Compound & Space group & Case & Theory & Density of states N(E) averaged over approximately E$_F$ ± 0.2 eV [states/eV per atom] \\
\hline
Sr$_2$CaAu & Pnma, orthorhombic & (001) surface, 10.7 Å film & hybrid DFT (HSE06) & 0.721 \\
SrAgAl2Si & Imm2 & (100) surface, 4.2 Å film & DFT (r2SCAN) & 0.420 \\